Al3 Cu1 Ni1 Pt1 [R3m, #160], Pb-for-Pt substitution, dopant: Pb, 25% / PBEsol / density of states within about 0.4 eV of the Fermi level: 0.477 states/eV per atom
Ba1 Pb2 Sr1 [Pm, #6] / r2SCAN / density of states within about 0.4 eV of the Fermi level: 0.400 states/eV per atom
Ge2 Pd3 Pt1 Si2 [Pm, #6] / vdW-DF-cx / density of states within about 0.4 eV of the Fermi level: 0.255 states/eV per atom
C3 Ge4 Sn1 [P3m1, #156] / PBEsol / density of states within about 0.4 eV of the Fermi level: 0.160 states/eV per atom
Pt1 Se1 [P42/mmc, #131], Sb-for-Se substitution, 1-in-16 replacement / r2SCAN+SOC / density of states within about 0.4 eV of the Fermi level: 0.399 states/eV per atom
Ge1 Si1 Ti2 [Pmmm, #47], neutral vacancy on the Ge sublattice, supercell size: 32 atoms / LDA / density of states within about 0.4 eV of the Fermi level: 0.711 states/eV per atom
Hf1 S1 Sn2 Te5, 2D sheet / PBE / density of states within about 0.4 eV of the Fermi level: 0.315 states/eV per atom
Ni3AgCu2Sn2 [Cmmm] / r2SCAN / density of states within about 0.4 eV of the Fermi level: 0.469 states/eV per atom
Co2ZrSi2 [I4/mmm] / PBEsol / density of states within about 0.4 eV of the Fermi level: 0.569 states/eV per atom
C3 Ge1 Si4 [Amm2, #38] / LDA / density of states within about 0.4 eV of the Fermi level: 0.106 states/eV per atom
SnSi5C3Ge3 [Cm] / r2SCAN / density of states within about 0.4 eV of the Fermi level: 0.091 states/eV per atom
Ge1 Sb2 Se2 Te2 [R-3m, #166], neutral antisite Ge on the Se sublattice, supercell size: 28 atoms / LDA (remark: doubtful: the cells may differ in a second way, such as a distortion that only some of them made, so their differences needn't come from the stated change) / density of states within about 0.4 eV of the Fermi level: 0.406 states/eV per atom
S3 Sb4 Te3 [Cm, #8] / PBEsol / density of states within about 0.4 eV of the Fermi level: 0.299 states/eV per atom
Se4 Ta1 W1 [P-3m1, #164], Cl-for-Se substitution (site 4 of 4), 1-in-24 replacement / r2SCAN+rVV10 / density of states within about 0.4 eV of the Fermi level: 0.321 states/eV per atom
Fe1 Ni3 [I4/mmm, #139], Zn-for-Fe substitution, dopant: Zn, 20% / LDA (VWN) / density of states within about 0.4 eV of the Fermi level: 1.097 states/eV per atom / spin polarisation near the Fermi level: -49.53 % / net spin moment of the cell: 18.96 μB / largest spin moment on one atom: 2.728 μB
BaPbNb2O6 [P4/mmm], neutral Pb vacancy, 40-atom cell / PBE / density of states within about 0.4 eV of the Fermi level: 0.242 states/eV per atom
Li1 Mg1 Sr4 [I422, #97] / PBEsol / density of states within about 0.4 eV of the Fermi level: 1.129 states/eV per atom
Au3 Sb4 Sn2 [P-3m1, #164], Ga-for-Sb substitution (site 2 of 2), dopant: Ga, 25% / PBE / density of states within about 0.4 eV of the Fermi level: 0.399 states/eV per atom
C1 N3 Nb3 Ta1 [P4mm, #99] / revTPSS / density of states within about 0.4 eV of the Fermi level: 0.399 states/eV per atom
Ta1 Te4 W1 [P-6m2, #187], neutral vacancy on the Ta sublattice, supercell size: 24 atoms / rev-vdW-DF2 (remark: doubtful) / density of states within about 0.4 eV of the Fermi level: 0.305 states/eV per atom
Cd1 Ga3 Pt2 [Pn-3m, #224] / PBEsol (remark: doubtful) / density of states within about 0.4 eV of the Fermi level: 0.383 states/eV per atom / energy of mixing from PtCd2 and PtGa2 in the Fm-3m structure: 44.09 meV/atom
C14 ScOs2 / PBE / density of states within about 0.4 eV of the Fermi level: 0.915 states/eV per atom
bct Sn [I4/mmm, #139] / PBE / density of states within about 0.4 eV of the Fermi level: 0.550 states/eV per atom / elastic constant C11: 58.10 GPa / elastic constant C12: 44.36 GPa / elastic constant C13: 47.87 GPa / elastic constant C33: 39.66 GPa / elastic constant C44: 12.38 GPa
Nb2 W3 [I4/mmm, #139], neutral antisite W on the Nb sublattice, supercell size: 25 atoms / LDA / density of states within about 0.4 eV of the Fermi level: 0.521 states/eV per atom
δ-WN / r2SCAN / density of states within about 0.4 eV of the Fermi level: 0.501 states/eV per atom
C1 Ta1 V1 [P3m1, #156], neutral antisite vanadium on the Ta sublattice, supercell size: 27 atoms / WC / density of states within about 0.4 eV of the Fermi level: 0.530 states/eV per atom
Hf1 Mo1 N2 [P-6m2, #187], Zr-for-Hf substitution, dopant: Zr, 25% / revTPSS / density of states within about 0.4 eV of the Fermi level: 0.283 states/eV per atom
briartite (Cu2FeGeS4), Ga-for-Ge substitution, 1-in-4 replacement / PBEsol / density of states within about 0.4 eV of the Fermi level: 0.384 states/eV per atom / spin polarisation near the Fermi level: -31.90 % / net spin moment of the cell: 15.44 μB / largest spin moment on one atom: 2.977 μB
PdCd3 [Pm-3m], Co substituting for Pd, 1 in 8 / PBEsol / density of states within about 0.4 eV of the Fermi level: 0.404 states/eV per atom
Ta2NbWO8 [Imm2] / rev-vdW-DF2+U / density of states within about 0.4 eV of the Fermi level: 0.394 states/eV per atom
C1 Hf4 N3 [Cmmm, #65], neutral antisite C on the N sublattice (site 2 of 2), supercell size: 32 atoms / PBE / density of states within about 0.4 eV of the Fermi level: 0.257 states/eV per atom
Hf1 N3 Ti2 [I4/mmm, #139] / PBE / density of states within about 0.4 eV of the Fermi level: 0.385 states/eV per atom